Computed values

| formula | symmetry | case | method | remark | result |
|---|---|---|---|---|---|
| clean (001) face of TiSi2 in the C54 structure | - | surface Ti atom (bonded to 8 Si, and to C of the adsorbate; level with the adsorbate-free surface's top heavy atom) beside reacted octafluorocyclobutane (split into F (on Ti), C4F5 (on Ti) and 2 × F (on Si and Ti)), surface concentration Γ = 0.64 nm⁻² | r²SCAN ΔSCF on r²SCAN+rVV10 geometries | its lab check passed, but had no case like this; the thin slab distorts; the surface is metastable, as it has a lower form; other products may be lower | Ti 2p3/2 chemical shift referenced to the substrate's own Ti 2p3/2 line 0.57 eV; Ti 2p3/2 core-level shift excluding final-state screening, relative to the same line of the substrate 0.79 eV; final-state contribution to the Ti 2p3/2 core-level shift relative to the substrate peak -0.22 eV |
| gas-phase oxidative addition Pt(CH3)2(cod) + H2O → PtH(CH3)2(cod)(OH) | - | cod: 1,5-cyclooctadiene | ωB97X-D3(BJ) | the path may end in a higher isomer of the product | Hirshfeld charge on Pt in the product 0.50 e |
| Ti(CH3NCH2) adsorbed on Si/Ti-terminated Ti5Si3(0001) | - | - | r²SCAN+rVV10//rev-vdW-DF2 | the same calculation in rev-vdW-DF2 missed its lab check; run without spin, with rev-vdW-DF2's change with spin added | ΔE_form (ref. Ti(s), CH4(g), NH3(g), H2(g)) 0.20 eV |
| zinc-blende aluminum monophosphide | F-43m | F-for-P substitution, 1×10²⁰ cm⁻³ defects in the +2 charge state, F displaced from the lattice site on relaxation, without phonon–carrier scattering | PBEsol (partly with r²SCAN force constants) + T-matrix and Boltzmann transport | the same calculation in r2SCAN missed its lab check on dopants that give free carriers; the defect's scattering is probably a little low | mean phonon-defect scattering rate at 1 THz (force-constant perturbation only) 0.57 ns⁻¹; mean phonon-defect scattering rate at 1.5 THz (force-constant perturbation only) 3.8 ns⁻¹; mean phonon-defect scattering rate at 2 THz (force-constant perturbation only) 18 ns⁻¹; mean phonon-defect scattering rate at 3 THz (force-constant perturbation only) 170 ns⁻¹; mean phonon-defect scattering rate at 4 THz (force-constant perturbation only) 120 ns⁻¹; mean phonon-defect scattering rate at 6 THz (force-constant perturbation only) 130 ns⁻¹ |
| the aqueous equilibrium [MoO2(C6H7O7)(OH)] ⇌ [MoO2(C6H6O7)(OH)]⁻ + H⁺ | - | ligand, in any protonation state: citrate | r²SCAN-D4/SMD//B3LYP-D4 with no outer waters and a literature proton hydration energy | the same calculation in ωB97M-V/SMD missed its lab check; the method's mean absolute error on like measurements is 4.0 log units | pK_a at 25 °C -4.0 |
| corundum (aluminum(III) oxide) | - | C at an interstitial site, charge +2, atom: O with 1 C at 1.51 Å and 3 Al at 1.96 to 2.05 Å, 1.5 Å from the defect | r²SCAN | metastable, as the same atoms form a lower defect | ground-state q_Bader(O) -1.43 e; Bader charge difference Δq of O (defective minus pristine crystal) 0.24 e |
| short-circuited NiSi2(111)/wz-Al0.75Sc0.25N(0001)/NiSi2(111) heterostructure with each electrode terminated by its Si plane | - | 8 cation planes thick, ordered alloy with zigzag chains of the rarer cation, fluorite-type NiSi2 strained to fit the film, abrupt single-domain model, planes counted from the interface that the polarization points away from | r²SCAN+rVV10 | not checked against measurements | out-of-plane polar cation–anion displacement in cation layer 1 0.52 Å; out-of-plane polar cation–anion displacement in cation layer 2 0.54 Å; out-of-plane polar cation–anion displacement in cation layer 3 0.54 Å; out-of-plane polar cation–anion displacement in cation layer 4 0.55 Å; out-of-plane polar cation–anion displacement in cation layer 5 0.54 Å; out-of-plane polar cation–anion displacement in cation layer 6 0.54 Å |
| pristine Ru(0001) | - | (ethylcyclopentadienyl)(pyrrolyl)ruthenium adsorbed on a full inhibitor layer of (dimethylamino)trimethylsilane (bound by SiMe3(NMe2) → SiC5H14N* + ½ H2; 1.9 per nm²), simulation cell cross-section 1.57 nm² | transition-state theory on optB88-vdW//r²SCAN+rVV10 | not checked against measurements; with estimated vibrations | activation energy of non-dissociative desorption at 250 °C (Arrhenius) 0.72 eV; base-10 logarithm of the rate constant for desorption of the intact molecule in s⁻¹ at 150 °C 9.4; base-10 logarithm of the rate constant for desorption of the intact molecule in s⁻¹ at 250 °C 11.0; base-10 logarithm of the rate constant for desorption of the intact molecule in s⁻¹ at 350 °C 12.1 |
| F_S point defect in 1L Janus WSSe (2H), free-standing | - | - | HSE | a charge is only barely stable | highest stable charge state 1 e; lower limit of the stable charge-state range -1 e |
| crystalline GaAs (F-43m) containing 6.25 S_As impurities per hundred As sites (1.4×10²¹ cm⁻³) | - | neutral dopants in a periodic supercell, undoped r2SCAN lattice parameters, without SOC | HSE06 on r²SCAN geometries | not checked against measurements; the sampled k-points may miss some valleys | electron Fermi energy (EF − Ec) with the donors replaced by host atoms and their electrons compensated by jellium 0.833 eV |
| Mo_Ta defect 4.0 Å beneath the Al-terminated (110) surface of Al3Ta | - | - | rev-vdW-DF2 | this method missed its lab check on pure metals | ΔE_sub (Mo from Mo(s), Ta to Ta(s)) 0.00 eV |
| Yb-substituted polar orthorhombic ZrO2 with Yb on 12.5% of cation sites and 3.12% of the O sites vacant to compensate it | - | cell and ions relaxed to zero stress, single Zr28Yb4O62 SQS cell | LDA | the polar phase is strongly distorted; linear only in small fields; the atoms moved further after the cell was relaxed, which leaves some stress | average clamped static dielectric constant 34.2; static relative permittivity εr along the long axis a at constant strain 22.3; low-frequency dielectric constant along [010], clamped cell 27.8; static dielectric constant parallel to the polarization axis c at constant strain 52.4 |
| rhombohedral yttrium oxide fluoride | - | La-for-Y substitution | HSE | the carriers may be the host's own; less sure for a partly filled d or f shell; a charge may not be stable; the host's gap may be too narrow | charge-state transition level (0/1-) referenced to the VBM 6.15 eV; charge-state transition level (0/1-) under the CBM 0.48 eV |
| amorphous indium gallium oxide with an atomic In:Ga ratio of 1:1 | - | O atom (bonded to 3 In and 1 Ga at 1.90 to 2.39 Å), melt-quench model no. 4, without defects | LAK on r²SCAN geometries | such values missed their lab check; a learned potential made the glass | ¹⁷O quadrupolar coupling constant C_Q 3.47 MHz |
| monoclinic HfO2 | P21/c | Be on Hf's site, charge -2, Be relaxed off the site, like an interstitial beside a vacancy, no free-carrier scattering, averaged over directions | PBEsol (partly with r²SCAN force constants) + T-matrix and Boltzmann transport | the same calculation in r2SCAN missed its lab check on dopants that give free carriers; the defect's scattering is probably a little low; the host's anharmonic force constants fit less well than usual | lattice thermal conductivity at 300 K for a defect concentration of 1 × 10¹⁷ cm⁻³ 13.1 W/m-K; lattice component of the thermal conductivity at 300 K with 1 × 10¹⁸ defects per cm³ 13.1 W/m-K; phonon thermal conductivity at 300 K and a defect density of 1 × 10¹⁹ cm⁻³ 12.6 W/m-K; lattice heat conductivity for 1 × 10²⁰ defects per cubic centimetre at 300 K 9.80 W/m-K; phononic thermal conductivity at 300 K with 1 × 10²¹ defects per cubic centimetre 4.60 W/m-K |
| surface reaction Cp_ad → cyclo[CCHCHCHCH]_ad + H_ad on HfN(100) terminated by Hf and N | - | - | optB88-vdW//rev-vdW-DF2 | not checked against measurements; the program warned about an electronic state | reaction energy for separately adsorbed reactants and products 0.23 eV |
| bond scission of adsorbed CH3NC(CH3)NCHO that gives CH3NC(CH3)NCO* and H* on copper (111) | - | - | RPBE//rev-vdW-DF2 | - | transition-state energy relative to the adsorbed reactant 1.33 eV |
| gaseous SiCl(NMe2) | - | name: chloro(dimethylamido)silicon | ωB97M-V//ωB97X-D3(BJ) | - | silicon 3s content of the orbital vacated by vertical electron removal 37 %; silicon 3p content of the orbital vacated by vertical electron removal 32 %; chlorine 3p content of the orbital vacated by vertical electron removal 19 %; nitrogen 2p content of the orbital vacated by vertical electron removal 4 %; rms radius of the orbital vacated by ionization without geometry relaxation 1.7 Å |
| otherwise bare GaN(10-10) | - | reaction SiH3* + H* → SiH2* + H2(g) (elimination from an adsorbed fragment; the group's H leaves with the other site's H) at two bonded surface atoms (Ga-H and N-SiH3), periodic surface cell, 1.32 nm² | r²SCAN+rVV10 | not checked against measurements | net reaction energy to the desorbed, separated products 2.38 eV; pre-desorption reaction energy (to adsorbed products) 2.11 eV; energy required to desorb the gaseous product 0.26 eV |
| gas-phase dissociative electron attachment e⁻ + SiF(NMe2)3 → Si(NMe2)3 + F⁻ | - | - | ωB97M-V//ωB97X-D3(BJ) | not checked against measurements | thermodynamic energy threshold E_thr at 0 K 3.74 eV |
| clean tungsten (110) surface | - | ordered monolayer of the thiol C6H5F9S (R-SH → RS* + ½ H2, R = 1H,1H,2H,2H-perfluorohexyl), 3.54 molecules per square nanometre, with 1 in the computational cell | rev-vdW-DF2 | not checked against measurements | reaction energy per molecule relative to the uncoated surface and gas-phase molecules (negative = favorable) -2.74 eV; energy change per unit area on reaction of the gas with the uncoated surface (negative if energy is released) -9.7 eV/nm²; substrate workfunction (WF) before SAM deposition 5.11 eV |
| substrate-free Hf0.5Zr0.5O2 film 5 cation layers thick, cut parallel to the (110) plane of the monoclinic P21/c crystal | - | Hf and Zr alternating from plane to plane, clean and uncapped | HSE06 on r²SCAN+rVV10 geometries | this method missed its lab check; the k-mesh can miss a band edge | IP (bulk VBM, higher-vacuum-level side) 6.91 eV; bulk-referenced ionization potential on the side with the lower vacuum level 6.82 eV |
| the aqueous conversion of [W(OH)3(H2O)3]⁺ (distorted octahedral, triplet) to [WO(OH)(H2O)4]⁺ (octahedral, singlet) | - | balanced by liquid water | r²SCAN-D4/SMD//B3LYP-D4 with no outer waters | not checked against measurements | ΔG° at 25 °C 50.1 kJ/mol |
| perovskite SrTiO3 with 4 Ba for Sr in 8 formula units | - | one quasi-random cell, (001) film at -1% biaxial strain, space group P42mc, pseudocubic axes a ≤ b, single domain at 0 K and fixed strain | GGA-PBEsol | the same calculation in r2SCAN+rVV10 missed its lab check; for one orientation of the dopants; the cell is polar, so this may be a frozen ferroelectric's response; r2SCAN+rVV10 missed a lab check of how strain shifts anatase's soft mode; omits the quantum motion that keeps real SrTiO3 non-polar | electric-field-induced polarisation at 1 MV/cm along the softer of the two film-normal directions 3.79 μC/cm²; stored energy density U (E = 1 MV/cm, out of plane, softer polarity) 1.93 J/cm³ |